Computed values

CsPbIBr2 (Cmc21) by DFT-HSE06 (remark: doubtful: it includes the strain energy of another functional's geometry) => enthalpy of mixing ΔH_mix from the Cmcm end members CsPbI3 and CsPbBr3 -3.925 meV atom⁻¹